Computed values

SrIn2Se2S2 (space group Cccm) by r²SCAN+rVV10 shifted to the HSE06 gap -> onset of direct absorption at 1 per μm 3.05 eV, computed onset above band gap 0.12 eV, onset of direct absorption at 10 per μm 3.62 eV, direct absorption at 589 nm 0.00 per μm, efficiency of an ideal solar cell 0.5 μm thick by direct absorption 4.0 %
Bi3Mg2Sb3O14 (space group R-3m, No. 166) by r²SCAN shifted to the HSE06 gap -> onset of direct absorption at 1 per μm 4.62 eV, computed onset above band gap 0.58 eV, onset of direct absorption at 10 per μm 4.82 eV, direct absorption at 589 nm 0.00 per μm, efficiency of an ideal solar cell 0.5 μm thick by direct absorption 0.0 %
Tb2Te4O11 (space group C2/c, No. 15) by r²SCAN shifted to the HSE06 gap (remark: 4f levels left out) -> onset of direct absorption at 1 per μm 4.76 eV, computed onset above band gap 0.13 eV, onset of direct absorption at 10 per μm 4.87 eV, direct absorption at 589 nm 0.00 per μm, efficiency of an ideal solar cell 0.5 μm thick by direct absorption 0.0 %
AgCO2N6 (space group P2/c, No. 13) by r²SCAN shifted to the HSE06 gap -> onset of direct absorption at 1 per μm 3.67 eV, computed onset above band gap 0.16 eV, onset of direct absorption at 10 per μm 4.04 eV, direct absorption at 589 nm 0.00 per μm, efficiency of an ideal solar cell 0.5 μm thick by direct absorption 0.7 %
Cs2LiCu3F12 (space group R-3m, No. 166) by r²SCAN shifted to the HSE06 gap -> onset of direct absorption at 1 per μm 3.03 eV, computed onset above band gap 0.05 eV, onset of direct absorption at 10 per μm 3.03 eV, direct absorption at 589 nm 0.00 per μm, efficiency of an ideal solar cell 0.5 μm thick by direct absorption 4.2 %
CaHfGe2O7 (space group C2, No. 5) by r²SCAN shifted to the HSE06 gap -> onset of direct absorption at 1 per μm 5.97 eV, computed onset above band gap 0.08 eV, onset of direct absorption at 10 per μm 6.90 eV, direct absorption at 589 nm 0.00 per μm, efficiency of an ideal solar cell 0.5 μm thick by direct absorption 0.0 %
CsAuS3 (space group C2/c) by r²SCAN+rVV10 shifted to the HSE06 gap -> onset of direct absorption at 1 per μm 3.03 eV, computed onset above band gap 0.12 eV, onset of direct absorption at 10 per μm 3.35 eV, direct absorption at 589 nm 0.00 per μm, efficiency of an ideal solar cell 0.5 μm thick by direct absorption 4.1 %
Ag2MgCrF7 weberite by r²SCAN+U shifted to the HSE06 gap -> onset of direct absorption at 1 per μm 4.85 eV, computed onset above band gap 0.90 eV, onset of direct absorption at 10 per μm 5.90 eV, direct absorption at 589 nm 0.00 per μm, efficiency of an ideal solar cell 0.5 μm thick by direct absorption 0.0 %
Ba2Cu(AsO4)2 (space group P-1, No. 2) by r²SCAN shifted to the HSE06 gap -> onset of direct absorption at 1 per μm 4.18 eV, computed onset above band gap 0.03 eV, onset of direct absorption at 10 per μm 5.28 eV, direct absorption at 589 nm 0.00 per μm, efficiency of an ideal solar cell 0.5 μm thick by direct absorption 0.0 %
CsLi2ScI6 (space group R-3, No. 148) by r²SCAN shifted to the HSE06 gap + SOC -> onset of direct absorption at 1 per μm 3.28 eV, computed onset above band gap 0.12 eV, onset of direct absorption at 10 per μm 3.56 eV, direct absorption at 589 nm 0.00 per μm, efficiency of an ideal solar cell 0.5 μm thick by direct absorption 2.3 %
MgGaAlO4 (space group P4_122, No. 91) by r²SCAN shifted to the HSE06 gap -> onset of direct absorption at 1 per μm 6.07 eV, computed onset above band gap 0.17 eV, onset of direct absorption at 10 per μm 6.66 eV, direct absorption at 589 nm 0.00 per μm, efficiency of an ideal solar cell 0.5 μm thick by direct absorption 0.0 %
K2LiVO4 (space group C2/m, No. 12) by r²SCAN shifted to the HSE06 gap -> onset of direct absorption at 1 per μm 5.73 eV, computed onset above band gap 0.08 eV, onset of direct absorption at 10 per μm 5.79 eV, direct absorption at 589 nm 0.00 per μm, efficiency of an ideal solar cell 0.5 μm thick by direct absorption 0.0 %
Li2CoMnCl6 (space group R3, No. 146) by r²SCAN+U shifted to the HSE06 gap -> onset of direct absorption at 1 per μm 4.09 eV, computed onset above band gap 0.01 eV, onset of direct absorption at 10 per μm 4.74 eV, direct absorption at 589 nm 0.00 per μm, efficiency of an ideal solar cell 0.5 μm thick by direct absorption 0.0 %
C14H8N2O4 (space group Pc, No. 7) by r²SCAN+rVV10 shifted to the HSE06 gap -> onset of direct absorption at 1 per μm 3.24 eV, computed onset above band gap 0.28 eV, onset of direct absorption at 10 per μm 3.95 eV, direct absorption at 589 nm 0.00 per μm, efficiency of an ideal solar cell 0.5 μm thick by direct absorption 2.2 %
Pb3O2I2 (space group Pnma, No. 62) by r²SCAN+rVV10 shifted to the HSE06 gap -> onset of direct absorption at 1 per μm 3.21 eV, computed onset above band gap 0.32 eV, onset of direct absorption at 10 per μm 3.61 eV, direct absorption at 589 nm 0.00 per μm, efficiency of an ideal solar cell 0.5 μm thick by direct absorption 2.6 %
VP2O7 (space group C2/c, No. 15) by r²SCAN+U shifted to the HSE06 gap -> onset of direct absorption at 1 per μm 5.47 eV, computed onset above band gap 1.19 eV, onset of direct absorption at 10 per μm 6.53 eV, direct absorption at 589 nm 0.00 per μm, efficiency of an ideal solar cell 0.5 μm thick by direct absorption 0.0 %
LiTlPdF6 (space group P42nm) by r²SCAN shifted to the HSE06 gap -> onset of direct absorption at 1 per μm 3.62 eV, computed onset above band gap 0.31 eV, onset of direct absorption at 10 per μm 3.70 eV, direct absorption at 589 nm 0.00 per μm, efficiency of an ideal solar cell 0.5 μm thick by direct absorption 1.0 %
RaSrS2 (space group R-3m, No. 166) by r²SCAN+rVV10 shifted to the HSE06 gap -> onset of direct absorption at 1 per μm 3.52 eV, computed onset above band gap 0.25 eV, onset of direct absorption at 10 per μm 3.76 eV, direct absorption at 589 nm 0.00 per μm, efficiency of an ideal solar cell 0.5 μm thick by direct absorption 1.1 %
lead bismuth oxybromide (PbBiO2Br) (space group Cmcm, No. 63) by r²SCAN shifted to the HSE06 gap -> onset of direct absorption at 1 per μm 3.34 eV, computed onset above band gap 0.47 eV, onset of direct absorption at 10 per μm 4.26 eV, direct absorption at 589 nm 0.00 per μm, efficiency of an ideal solar cell 0.5 μm thick by direct absorption 1.8 %
KTlBr4 (space group Pnna, No. 52) by r²SCAN+rVV10 shifted to the HSE06 gap -> onset of direct absorption at 1 per μm 2.83 eV, computed onset above band gap 0.03 eV, onset of direct absorption at 10 per μm 3.30 eV, direct absorption at 589 nm 0.00 per μm, efficiency of an ideal solar cell 0.5 μm thick by direct absorption 6.6 %
Sr3IO7 (space group Cm, No. 8) by r²SCAN shifted to the HSE06 gap -> onset of direct absorption at 1 per μm 2.95 eV, computed onset above band gap 0.06 eV, onset of direct absorption at 10 per μm 3.73 eV, direct absorption at 589 nm 0.00 per μm, efficiency of an ideal solar cell 0.5 μm thick by direct absorption 4.5 %
CaPu(BO3)2 (space group R-3, No. 148) by r²SCAN shifted to the HSE06 gap -> onset of direct absorption at 1 per μm 3.27 eV, computed onset above band gap 0.00 eV, onset of direct absorption at 10 per μm 4.68 eV, direct absorption at 589 nm 0.00 per μm, efficiency of an ideal solar cell 0.5 μm thick by direct absorption 1.6 %
CsAg2CeBr6 (space group R3) by r²SCAN+U shifted to the HSE06 gap -> onset of direct absorption at 1 per μm 3.35 eV, computed onset above band gap 0.18 eV, onset of direct absorption at 10 per μm 4.87 eV, direct absorption at 589 nm 0.00 per μm, efficiency of an ideal solar cell 0.5 μm thick by direct absorption 1.2 %
K3CaZn2F9 (space group P-3m1, No. 164) by r²SCAN shifted to the HSE06 gap -> onset of direct absorption at 1 per μm 7.98 eV, computed onset above band gap 0.76 eV, onset of direct absorption at 10 per μm 9.01 eV, direct absorption at 589 nm 0.00 per μm, efficiency of an ideal solar cell 0.5 μm thick by direct absorption 0.0 %